Computed values

[LAK on r2SCAN geometries] gallium zinc oxide (amorphous, 1 Ga per 5 Zn), Zn atom (bonded to 4 O; to 5 O without the defect; 3.90 Å from the defect) at an O vacancy (charge 0; the missing O was bonded to 4 Zn; nearest metals Zn at 1.5 Å, Zn at 1.7 Å, Zn at 2.4 Å, Zn at 2.9 Å and Zn at 3.0 Å) (remark: such values missed their lab check; a learned potential made the glass; includes a lasting rearrangement of the glass; the sign means little, as η is near 1): ⁶⁷Zn quadrupolar coupling constant C_Q = 23.8 MHz
[r2SCAN with semicore states] indium zinc oxide (amorphous, 1 In per 5 Zn), Zn atom (bonded to 4 O at 1.95 to 2.01 Å), defect-free, quenched sample 4 (remark: such values missed their lab check; a learned potential made the glass): ⁶⁷Zn quadrupolar coupling constant C_Q = 15.7 MHz
[r2SCAN with semicore states] amorphous In-Ga-Zn-O (In:Ga:Zn = 2:1:3), Zn atom (bonded to 4 O at 1.90 to 2.08 Å), defect-free, quenched sample 3 (remark: such values missed their lab check; a learned potential made the glass; the sign means little, as η is near 1): ⁶⁷Zn quadrupolar coupling constant C_Q = -17.8 MHz
[LAK on r2SCAN geometries] amorphous In-Ga-Zn-O (In:Ga:Zn = 5:1:6), Zn atom (bonded to 4 O; 3.22 Å from the defect) at an O vacancy holding one H (charge +1; as H on metal; the missing O was bonded to 4 Zn; nearest metals Zn at 1.9 Å, Zn at 1.9 Å, Zn at 1.9 Å, Zn at 2.2 Å and Ga at 3.4 Å) (remark: such values missed their lab check; a learned potential made the glass): ⁶⁷Zn quadrupolar coupling constant C_Q = 23.1 MHz
[r2SCAN] indium zinc oxide (amorphous, 1 In per 2 Zn), Zn atom (bonded to 4 O; 3.49 Å from the defect) at interstitial H (charge -1; as H on metal; nearest metals Zn at 1.7 Å, Zn at 1.7 Å, Zn at 2.6 Å, Zn at 2.7 Å and Zn at 2.9 Å) (remark: such values missed their lab check; a learned potential made the glass; usually not the lowest form at this charge; includes a lasting rearrangement of the glass): ⁶⁷Zn quadrupolar coupling constant C_Q = 21.2 MHz, quadrupolar asymmetry = 0.82
[LAK on r2SCAN geometries] InGaZnO4 (amorphous), Zn atom (bonded to 3 O and 1 H; to 4 O without the defect; 1.80 Å from the defect) at an O vacancy holding one H (charge -1; as H on metal; the missing O was bonded to 1 Ga and 3 Zn; nearest metals Zn at 1.6 Å, Zn at 1.8 Å, Ga at 1.9 Å, Zn at 2.0 Å and In at 3.4 Å) (remark: such values missed their lab check; a learned potential made the glass; metals trap two of the electrons, and in HSE06 such forms are almost never as stable as charge +1; the sign means little, as η is near 1): ⁶⁷Zn quadrupolar coupling constant C_Q = 20.9 MHz
[LAK on r2SCAN geometries] amorphous Ga-Zn oxide (Ga:Zn = 1:2), Zn atom (neighbours O at 1.81, 1.84 and 2.04 Å; nearest metal Zn at 2.79 Å; 2.12 Å from the defect) at an O vacancy (charge +2; the missing O was bonded to 1 Ga and 3 Zn; nearest metals Zn at 2.1 Å, Zn at 2.3 Å, Zn at 2.5 Å, Ga at 3.1 Å and Zn at 3.3 Å) (remark: such values missed their lab check; a learned potential made the glass; includes a lasting rearrangement of the glass; the sign means little, as η is near 1): ⁶⁷Zn quadrupolar coupling constant C_Q = 49.9 MHz, quadrupolar asymmetry = 0.82
[HSE06 on r2SCAN geometries] amorphous Ga-Zn oxide (Ga:Zn = 1:1), Zn atom (bonded to 4 O; 3.81 Å from the defect) at an O vacancy holding one H (charge -1; as H on metal; the missing O was bonded to 1 Ga and 2 Zn; nearest metals Zn at 1.5 Å, Zn at 2.1 Å, Ga at 2.7 Å, Ga at 2.9 Å and Ga at 3.4 Å) (remark: such values missed their lab check; a learned potential made the glass; metals trap two of the electrons): ⁶⁷Zn quadrupolar coupling constant C_Q = 34.6 MHz
[HSE06 on r2SCAN geometries] amorphous In-Ga-Zn-O (In:Ga:Zn = 1:1:2), Zn atom (neighbours O at 1.97, 1.99 and 2.01 Å; H at 1.70 Å; nearest metal Zn at 2.60 Å; 1.7 Å from the defect) at an O vacancy with one H 4.8 Å away (charge -1; as H on metal; the missing O was bonded to 1 In and 2 Zn; the metals nearest to the vacant site are In at 1.4 Å, Zn at 2.0 Å, Zn at 2.5 Å, Zn at 3.1 Å and Zn at 3.3 Å) (remark: such values missed their lab check; a learned potential made the glass; metals trap two of the electrons, and in HSE06 such forms are almost never as stable as charge +1): ⁶⁷Zn quadrupolar coupling constant C_Q = -21.9 MHz, quadrupolar asymmetry = 0.56
[r2SCAN] amorphous In-Ga-Zn-O (In:Ga:Zn = 1:2:1), Zn atom (bonded to 3 O and 2 H; to 4 O without the defect; 1.66 Å from the defect) at an O vacancy holding two H (charge 0; as two H on metals; the missing O was bonded to 2 Ga and 1 Zn; nearest metals Zn at 1.7 Å, Ga at 1.9 Å, Ga at 2.1 Å, Ga at 3.1 Å and Zn at 3.3 Å) (remark: such values missed their lab check; a learned potential made the glass): ⁶⁷Zn quadrupolar coupling constant C_Q = 14.0 MHz, quadrupolar asymmetry = 0.77
[LAK on r2SCAN geometries] amorphous In-Ga-Zn-O (In:Ga:Zn = 1:3:6), Zn atom (with a share of the trapped electrons; neighbours O at 1.94, 2.00 and 2.03 Å; nearest metal Zn at 2.45 Å; 1.77 Å from the defect) at an O vacancy (charge 0; the missing O was bonded to 4 Zn; nearest metals Zn at 1.6 Å, Zn at 1.8 Å, Zn at 1.8 Å, Zn at 2.9 Å and Zn at 3.1 Å) (remark: such values missed their lab check; a learned potential made the glass): ⁶⁷Zn quadrupolar coupling constant C_Q = 19.4 MHz, quadrupolar asymmetry = 0.17
[HSE06 on r2SCAN geometries] indium zinc oxide (amorphous, 1 In per 1 Zn), Zn atom (bonded to 4 O; 3.05 Å from the defect) at an O vacancy holding one H (charge +1; as H on metal; the missing O was bonded to 2 In and 2 Zn; nearest metals Zn at 1.9 Å, In at 2.1 Å, In at 2.2 Å, Zn at 2.3 Å and Zn at 3.0 Å) (remark: such values missed their lab check; a learned potential made the glass): ⁶⁷Zn quadrupolar coupling constant C_Q = 28.1 MHz